Simulation summary

With r2SCAN+rVV10, we obtain for Tl5AgI4Br2 (Amm2) a calculated lowest direct bandgap of 1.94 eV and a calculated Eg^SOC of 1.53 eV.
Calculations on Sc2Rh4InGa (P4/mmm) with DFT-r2SCAN yield a volume per atom of 16 Å³ per atom.
With DFT-r2SCAN, we obtain for Hf2WMn3 (R-3m) a lightness (L*) of 80, a CIE 1976 a* coordinate of -1, a CIELAB b* of -1 and a C* (CIELAB color) of 1.
With DFT-r2SCAN, we obtain for YPt2Al2 (P4/nmm) an interband ε2 at 3 eV of 7.5 and an interband ε2 at 5 eV of 8.1.